| formula | symmetry | case | functional | 50% quantile of the κ$_L$-weighted phonon frequency distribution [cm⁻¹] | 90% quantile of the κ$_L$-weighted phonon frequency distribution [cm⁻¹] |
|---|---|---|---|---|---|
| In$_2$TeS$_4$ | No. 87 | at a temperature of 300 K | r²SCAN+rVV10 | 37 | 91 |
| VBSe$_3$ | No. 148 | at a temperature of 300 K | r²SCAN+rVV10 | 54 | 132 |